DFT results

- AlN, layered hexagonal, buckling suppressed by constraint, cation-site dopants Ca (16.7%) and Ti (16.7%), epitaxially strained to the (0001) plane of the wurtzite phase at +3% biaxial strain, single Al₃₂Ca₈Ti₈N₄₈ SQS: DFT (r2SCAN) (remark: not checked against measurements) energy relative to the wurtzite film 171.1 meV per formula unit
- (101)-oriented α-cristobalite SiO₂ with a single-silanol surface concentration of 4.9 × 10¹⁴ cm⁻², C atom (in a molecule with no bond to the surface; bonded to H, C and 2 Co) of intact adsorbed dicobalt hexacarbonyl tert-butylacetylene, adsorbed at a surface density of 0.61 × 10¹⁴ per cm²: r2SCAN+rVV10 bond length C-H 1.08 Å, bond length C-C 1.34 Å, shortest bond length C-Co 1.94 Å, longest bond length C-Co 1.95 Å, height above the adsorbate-free surface's top heavy atom 1.6 Å
- Br-terminated Ge(100)-(2×1) (one Br per dimer atom), etch step H(g) → H (on the site's neighbour Ge), with the surface's Ge-Ge parted (the first reaction of H• near the Ge-Ge back bond of (*Ge)2(*GeBr)GeBr), 1.28 nm² surface cell: r2SCAN+rVV10 (remark: this method missed its lab check on barriers; a lower path may exist; another bond may react more easily; semilocal DFT tends to lower or remove radicals' barriers; the saddle may be that of another motion) activation barrier (from the adsorbed state) 0.02 eV, transition-state energy (relative to the separated reactants) -0.07 eV, reverse barrier 0.99 eV, overall barrier (largest rise from any state to a later one) 0.02 eV
- zinc-blende gallium phosphide, S_P–Va_Ga center, lowest-energy configuration for each charge state: hybrid DFT (HSE06) (remark: it may have changed its form; not checked against measurements) transition level above the valence band top at -2% biaxial strain in the (001) plane in the most favourable orientation (-1/-2) 0.830 eV
- bilayer of PtSSe (S-Pt-Se from the bottom) on ZrS₂ in AbC AcB stacking, stacking written from the bottom layer up, anion sites capitalized, lattice mismatch fully accommodated by strain: optB86b-vdW (remark: not checked against measurements) electrostatic potential step (vacuum above minus below) 671.3 mV, interlayer shear mode of rigid layers 17.4 cm-1, interlayer breathing mode of rigid layers 35.5 cm-1
- bimolecular gas-phase insertion step GeH₂ + TiBr₄ → Ti(GeH₂Br)Br₃: r2SCAN-D4//ωB97X-D3(BJ) (remark: the same calculation in ωB97M-V missed its lab check on transition metals' reaction enthalpies; the bond is only partly broken in the product) reaction enthalpy at 298 K -112.4 kJ/mol
- hafnium oxide (Pca2₁), La_Hf–Va_O center, lowest-energy configuration for each charge state: DFT (r2SCAN) (remark: not checked against measurements) relaxation volume (charge +1, Fermi level at the valence band top) 8.4 Å³, relaxation volume (charge +1, Fermi level at the conduction band bottom) 10.1 Å³, slope of the formation energy with tensile biaxial strain in the (001) plane (charge +1, Fermi level at the valence band top) -119 meV/%, slope of the formation energy with tensile strain under uniaxial stress along [100] (charge +1, Fermi level at the valence band top) -77 meV/%
- C_O close to the interface of the a-SiO₂/a-InGaZnO₄ heterostructure, model no. 2, z = 3.4 Å into amorphous InGaZnO₄, with z = 0 at interface 2: DFT (r2SCAN) (remark: one site in one model; one charge is only metastable; includes a wider rearrangement of the stack; its depth differs with its charge; the same calculation in HSE06 missed its lab check) transition level above valence band of amorphous InGaZnO4 (+4/+3) 2.83 eV
- beta-gallium oxide, Be_Ga–Hf_Ga center, charge +1, spin 1/2, on the Ga site with 4 O at a mean 1.84 Å and the Ga site with 6 O at a mean 2.00 Å, about C1 symmetry, nucleus: Ga with 4 O at 1.83 to 1.88 Å, 3.35 Å from the atom with the most spin: hybrid DFT (HSE06) quadrupole coupling eQVzz/h of ⁶⁹Ga 21.8 MHz, field-gradient asymmetry η 0.21, net spin on the atom (in its Voronoi cell) 0.000 electrons
- clean TiN(100), F atom (bonded to Ti of the surface; one of 2 alike) of the adsorbed product of the step WF5* → WF4* + F* (earlier: WF6 dissociates at its bond to F), adsorbed at a surface density of 0.86 × 10¹⁴ per cm²: r2SCAN on r2SCAN+rVV10 geometries (remark: the product may have lower forms) Bader charge of F (ground state) -0.66 e, Bader charge of F (with the core hole, counting its charge) 0.01 e, adsorbate's gain of Bader electrons with the core hole (which overstates the charge transfer) 0.44, range of the initial-state F 1s shifts over the like atoms (highest less lowest) 0.06 eV
- CdMg₃Te₄ (P4̄3m), C_Cd center, ordered structure, atoms exchanged with the bulk elements: r2SCAN+rVV10 with HSE06 band edges (remark: not checked against measurements) formation energy with Fermi level in mid gap 6.11 eV, most stable charge with Fermi level in mid gap 0.00 e
- Si(110) with a monolayer of H (one on each outermost Si atom), etch step (*Si)(*SiH)2Si• + CH2F2(g) → (*Si)(*SiH)2SiF + CH2F(g) (the dangling bond taking F from CH2F2), 1.25 nm² surface cell: r2SCAN+rVV10 (remark: not checked against measurements) adsorption energy before reaction (negative if bound) -0.16 eV, reaction energy (from the separated reactants to the separated products) -0.66 eV, reaction energy (from the separated reactants to the adsorbed products, before desorption) -0.77 eV, desorption energy of the gaseous product 0.12 eV
- wurtzite zinc oxide, N_O–Na_Zn center, lowest-energy configuration for each charge state: hybrid DFT (HSE06) (remark: not checked against measurements) lowest principal value of the elastic dipole (positive if it expands the crystal) (charge +2, Fermi level at the valence band top) 21.3 eV, middle principal value of the elastic dipole (positive if it expands the crystal) (charge +2, Fermi level at the valence band top) 22.7 eV, highest principal value of the elastic dipole (positive if it expands the crystal) (charge +2, Fermi level at the valence band top) 27.2 eV
- unterminated 4H-SiC(112̄0) surface, N atom (bonded to 2 C and Si, and to Si of the surface) of intact adsorbed SiMe3(NMe2), adsorbed at a surface density of 0.93 × 10¹⁴ per cm²: r2SCAN ΔSCF on r2SCAN+rVV10 geometries (remark: not checked against measurements; at best metastable, as a reacted form is lower) core-level N 1s binding-energy shift (relative to N bonded to 2 C and Si in gaseous SiMe3(NMe2)) 1.74 eV, initial-state part of the N 1s shift (relative to N bonded to 2 C and Si in gaseous SiMe3(NMe2)) 3.67 eV, final-state (screening) part of the N 1s shift (relative to N bonded to 2 C and Si in gaseous SiMe3(NMe2)) -1.93 eV
- MgZn7Se8 (F-43m), Sb on Se's site, an ordered alloy, on the 16e site with 4 Zn neighbours at a mean 2.47 Å, in the growth that favours it most, with chemical potentials relative to the elements of -0.15 eV for Sb and -1.7 eV for Se: r2SCAN with HSE06 band edges (remark: an unsure finite-size correction; not checked against measurements) formation energy with Fermi level at valence band top (charge +3) 0.88 eV
- gaseous Cr(C6H6)(CO)2⁺, quartet, cation of: (benzene)dicarbonylchromium: ωB97X-D3(BJ) Hirshfeld charge on the Cr atom 0.37 e, Hirshfeld charge on the benzene ligand 0.51 e, Hirshfeld charge on each carbonyl ligand 0.06 e, Hirshfeld spin population on the Cr atom 2.73, Hirshfeld spin population on the benzene ligand 0.16, Hirshfeld spin population on each carbonyl ligand 0.05
- bulk AlAs (F-43m) in which Te substitutes for 6.25% of the As (N_Te = 1.4×10²¹ cm⁻³), periodic dopants in the neutral charge state, lattice vectors of the r2SCAN-relaxed undoped host, spin-orbit effects omitted: LAK on r2SCAN geometries (remark: not checked against measurements) band velocity relative to the undoped band's (corrected for the array's band folding, at the Fermi surface) 1.01, spectral weight kept by the unfolded band (at the Fermi surface) 97 %, share of the band on Te (at the Fermi surface) 5.4 %, share of the band on the replaced atom before doping (at the Fermi surface) 2.2 %
- amorphous In-Ga-O with In:Ga = 3:1, O atom (bonded to 4 In; 3.31 Å from the defect) at an O vacancy (charge +2; the missing O was bonded to 2 In and 1 Ga; nearest metals Ga at 2.3 Å, In at 2.5 Å, In at 2.5 Å, Ga at 2.6 Å and In at 2.9 Å): LAK on r2SCAN geometries (remark: such values missed their lab check; a learned potential made the glass) quadrupole coupling C_Q of ¹⁷O -1.60 MHz
- clean Ni(111), ordered monolayer of the phosphonic acid C11H26NO3P (R-PO(OH)2 → RPO3H* + ½ H2, R = 11-aminoundecyl), 4.81 molecules/nm², 1 per cell: optB88-vdW on rev-vdW-DF2 geometries (remark: not checked against measurements; uncertain by about 0.2 μB) change in the ferromagnetic slab's spin moment on coating 0.2 μB per molecule
- amorphous In-Ga-Zn oxide (In:Ga:Zn = 5:1:6), O atom (bonded to 1 In, 1 Ga and 2 Zn; 2.13 Å from the defect) at an O vacancy holding two H (charge +2; as one H on metal and a hydroxyl; the missing O was bonded to 4 Zn; nearest metals Zn at 1.9 Å, Zn at 1.9 Å, Zn at 2.0 Å, Zn at 2.0 Å and Ga at 3.6 Å): DFT (r2SCAN) (remark: such values missed their lab check; a learned potential made the glass) quadrupole coupling C_Q of ¹⁷O -2.75 MHz, field-gradient asymmetry η 0.79
- 2H-aluminum nitride, S_N–Ti_Al center, charge 0, spin 1, about C3v symmetry, nucleus: Al with 4 N at 1.84 to 1.91 Å, 3.19 Å from the atom with the most spin, mean of 6 alike: r2SCAN on HSE06 geometries (remark: the isotropic part lacks core polarization) isotropic ²⁷Al hyperfine coupling a 3.34 MHz, axial ²⁷Al hyperfine coupling b (A∥ = a + 2b) 0.47 MHz
- one C atom on free-standing monolayer 1H-WS₂ lacking two S atoms, one from each face and as near each other as possible, permeation TS: HSE06-D3(BJ) on r2SCAN+rVV10 geometries (remark: bonds of the sheet break open) calculated gap between the filled and empty levels at Γ (in a periodic sheet of 79 atoms) 1.65 eV
- zinc-blende gallium arsenide (F4̄3m), N_As–Si_Ga center, charge -1, Cs symmetry, local vibrational mode: the 4th highest of 5: DFT (r2SCAN) share of the mode's kinetic energy (on the defect's Si) 0.65, share of the mode's kinetic energy (on a Ga 2.49 Å from the defect's Si) 0.10, share of the mode's kinetic energy (on a Ga 1.97 Å from the defect's N, the higher in share of 2 such) 0.06, share of the mode's kinetic energy (on a Ga 1.97 Å from the defect's N, the lower in share of 2 such) 0.06, share of the mode's kinetic energy (on the defect's N) 0.04, share of the mode's kinetic energy (on an As 2.59 Å from the defect's Si, the higher in share of 2 such) 0.02
- m-zirconia, C_O–Y_Zr center, lowest-energy configuration for each charge state: hybrid DFT (HSE06) (remark: the supercell may bias an open shell's anisotropy; not checked against measurements) transition level above the valence band top at a hydrostatic volume change of -1.5% (+2/0) 3.271 eV, transition level above the valence band top at -2% biaxial strain in the (001) plane (+2/0) 3.345 eV, transition level above the valence band top at +2% biaxial strain in the (001) plane (+2/0) 3.157 eV, transition level above the valence band top at -1% strain under uniaxial stress along [100] (+2/0) 3.261 eV, transition level above the valence band top at +1% strain under uniaxial stress along [100] (+2/0) 3.172 eV